Sr on the As site in α-arsenic telluride (C2/m) (4i Wyckoff site, 6 Te neighbours, mean distance 2.87 Å) was studied in DD-RSH-CAM (remark: this charge state isn't settled), where its dNN(Sr–Te) at q = +1 equals 3.24 Å, its Δr(Sr) from the lattice site, q = +1 equals 0.77 Å, its dNN(Sr–Te) at q = -1 equals 3.15 Å and its Δr(Sr) from the lattice site, q = -1 equals 0.18 Å.